Crystal & Space group & Theory & Formation enthalpy [eV/atom] \\
\hline
Ti-Pt-Ga compound TiPtGa₂ & P4/mmm & r2SCAN & -0.66 \\
Sc5Ni2 & Ibam & r2SCAN & -0.26 \\
švenekite (calcium dihydrogen arsenate) & - & r2SCAN & -1.56 \\
Ti-Mn-Al compound Ti₃Mn₂Al₃ & Immm & r2SCAN & -0.35 \\